DFT results

With r2SCAN+rVV10, we obtain for the reaction In(CH3)3(g) → In(CH3)2* + CH3* (dissociative adsorption; In(CH3)2 goes to the N rest atom and CH3 to the Al adatom) at an adatom and the nearest rest atom (bare Al and bare N) on AlN(0001̄)-(2×2)-Al_ad, clean surface (1.00 nm² cell) (remark: not checked against measurements; other bonds change too) a reaction energy from separated reactants to product of -4.80 eV.